1. Fe$_4$PtPd$_2$Ni$_3$(110) slab [P4mm, no. 99], 3.7 Å film: HSE06 (remark: doubtful: it includes the strain energy of another functional's geometry) γ$_{surf}$ 1.81 J m-2
2. Ta$_2$RuCoSi$_2$(11$\bar{2}$0) slab [R$\bar{3}$m, no. 166], 5.9 Å film: r²SCAN+rVV10 γ$_{surf}$ 2.38 J m-2
3. Hf2PdGe2 [P4/mbm], (100) surface, 13.1 Å film: optB88-vdW (remark: doubtful: it includes the strain energy of another functional's geometry) γ$_{surf}$ 1.79 J m-2
4. Al2O3 [P21/c], (010) surface, 18.0 Å film: SevenNet-0 (machine-learned potential) γ$_{surf}$ 1.07 J m-2; vs observed: Al2O3 (phase not stated): mean surface energy 0.905 J/m² (polycrystal)
5. LaCuAlSi2 [I-4m2], (100) surface, 6.1 Å film: WC (remark: doubtful: it includes the strain energy of another functional's geometry) γ$_{surf}$ 1.31 J m-2
6. YNb$_2$O$_6$(010) slab [C2/m, no. 12], 3.8 Å film: r2SCAN γ$_{surf}$ 0.84 J m-2
7. Ti$_3$TaCoAl$_5$(110) slab [P4mm, no. 99], 7.9 Å film: r²SCAN+rVV10 (remark: doubtful: it includes the strain energy of another functional's geometry) γ$_{surf}$ 2.08 J m-2
8. MnAl [Pm-3m], (110) surface, 18.5 Å film: HSE12s (remark: doubtful: it includes the strain energy of another functional's geometry) γ$_{surf}$ 0.73 J m-2
9. Sc$_2$ZrN$_3$(001) slab [Immm, no. 71], 19.1 Å film: PBEsol γ$_{surf}$ 2.75 J m-2
10. Mo$_3$Pd$_2$N(001) slab [P4$_1$32, no. 213], 6.8 Å film: HSE06 (remark: doubtful: it includes the strain energy of another functional's geometry) γ$_{surf}$ 2.70 J m-2
11. Sr$_2$Pb(001) slab [Pnma, no. 62], 5.0 Å film: LDA (remark: doubtful: it includes the strain energy of another functional's geometry) γ$_{surf}$ 0.65 J m-2
12. Sn4GeTe5 [I4], (100) surface, 19.7 Å film: PET-OMat-S (machine-learned potential) γ$_{surf}$ 0.17 J m-2